First-principles data

homogeneous gas reaction MoO2Br2 + BH3 → MoH(O)(BH2O)Br2 (addition route) / ωB97X-D3(BJ) / entropy change of the reaction at 298 K and 1 bar: -129.7 J/(mol K) / ZPE contribution to the enthalpy of reaction: 10.6 kJ mol⁻¹
gas-phase abstraction reaction of MoOF4 with CH3 to give MoOF3 and CH3F / ωB97X-D3(BJ) / entropy change of the reaction at 298 K and 1 bar: 40.7 J/(mol K) / ZPE contribution to the enthalpy of reaction: 15.2 kJ mol⁻¹
protolytic elimination of HF from SiF4 + HI to form SiF3I in the gas phase / ωB97X-D3(BJ) / entropy change of the reaction at 298 K and 1 bar: 11.5 J/(mol K) / ZPE contribution to the enthalpy of reaction: 4.5 kJ mol⁻¹
gas-phase reaction C6H5NH2 + cyclo[OSiH2OSiH2] → C6H5NHSiH2OSiH2OH, second reactant: a molecular model of a siloxane ring of two Si; surface modeled: silica / ωB97X-D3(BJ) / entropy change of the reaction at 298 K and 1 bar: -143.5 J/(mol K) / ZPE contribution to the enthalpy of reaction: 3.0 kJ mol⁻¹